formula  symmetry  system  method  remark  result
gamma-TiCu  P4/nmm  -  DFT-r2SCAN  -  electronic density of states near the Fermi level (within about 0.2 eV) 0.578 states/eV per atom
NbWCN  #51  (001) in-plane biaxial strain of -1.5%  DFT-PBE  -  electronic density of states near the Fermi level (within about 0.2 eV) 0.230 states/eV per atom; strain energy 10.49 meV per atom; average in-plane normal stress (+ tensile, − compressive) -11.04 GPa
Hg2Cd2O3S  #123  -  DFT-PBEsol  -  electronic density of states near the Fermi level (within about 0.2 eV) 0.152 states/eV per atom
Hf2ZrNb2N5  #166  (0001) in-plane biaxial strain of +2%  PW91  -  electronic density of states near the Fermi level (within about 0.2 eV) 0.426 states/eV per atom
NbTiSiGe  #47  at 5 GPa  WC  -  electronic density of states near the Fermi level (within about 0.2 eV) 0.595 states/eV per atom; average electron speed at the Fermi level 4.648 10⁵ m/s
GeGa2Se4  -  2D slab  DFT (LDA)  -  electronic density of states near the Fermi level (within about 0.2 eV) 0.178 states/eV per atom
Zr3Ti3In2C2  #115  (001) biaxial strain, ε_∥ = +2.25%, ε_⊥ = 0  DFT-PBE  -  electronic density of states near the Fermi level (within about 0.2 eV) 0.727 states/eV per atom; strain energy 15.57 meV per atom; average in-plane normal stress (+ tensile, − compressive) 6.846 GPa
Sr4Bi2PN  #38  -  DFT-PBE  doubtful  electronic density of states near the Fermi level (within about 0.2 eV) 0.297 states/eV per atom
CoPt3Al6  P3m1  +1.6% biaxial strain in the (0001) plane  DFT-PBEsol  -  electronic density of states near the Fermi level (within about 0.2 eV) 0.337 states/eV per atom; strain energy 7.043 meV per atom; average in-plane normal stress (+ tensile, − compressive) 4.447 GPa
CoNiSi2  #26  (001) biaxial strain, ε_∥ = -2.4%, ε_⊥ = 0  DFT-PBE  -  electronic density of states near the Fermi level (within about 0.2 eV) 0.330 states/eV per atom
CSi3  #5  -  DFT-r2SCAN  -  electronic density of states near the Fermi level (within about 0.2 eV) 0.239 states/eV per atom
Hg2Ca2AsSb  #99  -  PW91  -  electronic density of states near the Fermi level (within about 0.2 eV) 0.135 states/eV per atom
CoCu3Sn4  #156  fixed CoCu3In4 cell  DFT-PBE  -  electronic density of states near the Fermi level (within about 0.2 eV) 0.645 states/eV per atom; near-E_F spin polarization -33.72 %; max. atomic spin moment m_s 1.169 μ_B
cubic Laves phase YIr2  -  -  rSCAN  -  electronic density of states near the Fermi level (within about 0.2 eV) 0.556 states/eV per atom
Sc2Bi2Te3  #166  -  PBE+D3(BJ)  -  electronic density of states near the Fermi level (within about 0.2 eV) 0.300 states/eV per atom
PtCo2Si6  P-3m1  -  rev-vdW-DF2  -  electronic density of states near the Fermi level (within about 0.2 eV) 0.258 states/eV per atom